DFT results

Within r²SCAN+rVV10, ordered Mg0.25Cd0.5Zn0.25Se (No. 82) is found to have a gap slope with pressure of 57.1 meV/GPa, a computed gap slope with log volume of -3.21 eV, a computed least direct gap slope with log volume of -3.21 eV and a hydrostatic bulk modulus of 56.2 GPa.